| compound | system | functional | remark | C_Q(⁷¹Ga) [MHz] |
|---|---|---|---|---|
| amorphous InGaZnO4 (cooled at 270 K/ps) | Ga atom (bonded to 4 O; 2.96 Å from the defect) at interstitial H (charge -1; as a hydroxyl; nearest metals Ga at 2.5 Å, Ga at 2.6 Å, Zn at 2.6 Å, Ga at 2.8 Å and Zn at 2.9 Å) | LAK on r2SCAN geometries | such values missed their lab check; a learned potential made the glass; it may ionize in a larger cell; metals trap two of the electrons, and in HSE06 such forms are almost never as stable as charge +1 | 16.6 |